r²SCAN+rVV10 run on Zr₅Sb₃ in P6₃/mcm finished: density of states within about 0.4 eV of the Fermi level = 0.803 states/eV per atom
PBEsol+DMFT run on Cu₃NiO₄ in Fmmm finished: largest lasting moment of a d shell in the paramagnet = 1.788 μB, largest instantaneous moment of a d shell = 1.846 μB